DFT results

Li8Sb2Se (I4/mmm)
functional: PBEsol, harmonic
PBEsol frequency of the lowest zone-center optical mode (imaginary given as negative): 77 cm^-1
highest zone-centre vibrational frequency in PBEsol neglecting LO–TO splitting: 416 cm^-1
PBEsol frequency of the softest cell-doubling mode (negative values denote imaginary modes): 44 cm^-1
GGA-PBEsol frequency of the leading phonon instability (negative, 0 if absent): 0 cm^-1
ω_max (PBEsol phonons): 427 cm^-1
mean vibrational frequency calculated with the PBEsol functional: 239 cm^-1

orthorhombic LiAgB2S5 (C2221), element: Li
functional: PBEsol, harmonic
PBEsol frequency of the lowest zone-center optical mode (imaginary given as negative): 37 cm^-1
highest zone-centre vibrational frequency in PBEsol neglecting LO–TO splitting: 959 cm^-1
PBEsol frequency of the softest cell-doubling mode (negative values denote imaginary modes): 22 cm^-1
GGA-PBEsol frequency of the leading phonon instability (negative, 0 if absent): 0 cm^-1
ω_max (PBEsol phonons): 965 cm^-1
mean vibrational frequency calculated with the PBEsol functional: 319 cm^-1